First-principles data

1. TaIrZn2 (space group I-4m2): DFT (r2SCAN) formation energy -0.33 eV/atom
2. BaSr3Bi2S (space group I4mm): DFT-LDA formation energy -1.31 eV/atom
3. Mn₂TiSe₄ (space group Cm): r2SCAN+rVV10 (remark: doubtful: it includes the strain energy of another functional's geometry) formation energy -1.05 eV/atom
4. ZrTa₃Pt₂Ge₄ (space group Cm): DFT (PBEsol) formation energy -0.47 eV/atom
5. ordered W₀.₂Mo₀.₈S₂ (space group Cm): r2SCAN+D3(BJ) formation energy -1.05 eV/atom
6. Pb6SnSe2Te5 (space group I4mm): r2SCAN+rVV10 formation energy -0.49 eV/atom
7. Nb₂Mo₃Se₁₀ (space group Cm), sheet, layer count 1: rev-vdW-DF2 (remark: doubtful: it includes the strain energy of another functional's geometry) formation energy -0.65 eV/atom
8. Al4AsSb3 (space group P3m1): hybrid DFT (HSE06) formation energy -0.34 eV/atom
9. BaCu₂Si (space group Pmmn): hybrid DFT (HSE06) (remark: doubtful: it includes the strain energy of another functional's geometry) formation energy -0.27 eV/atom
10. PtNiSb4 (space group P2/m): MACE-MPA-0 (machine-learned potential) formation energy -0.35 eV/atom
11. ScZrTiAl (space group P4/nmm): MACE-MPA-0 (machine-learned potential) formation energy -0.22 eV/atom
12. Rb2ReCl6 (space group Fm-3m): MACE-MPA-0+D3(BJ) (machine-learned potential) (remark: not the ground state) formation energy -1.54 eV/atom
13. Mn₂CoO₆ (space group P-31m): r2SCAN-L (remark: doubtful: it includes the strain energy of another functional's geometry) formation energy -1.59 eV/atom
14. VMoNi8 (space group P4/m): OFR2 formation energy -0.13 eV/atom
15. BaCaCdPAs (space group Cmc2₁): DFT (r2SCAN) formation energy -1.15 eV/atom
16. ScIrCoGa (space group F-43m): BEEF-vdW (remark: doubtful: it includes the strain energy of another functional's geometry) formation energy -0.60 eV/atom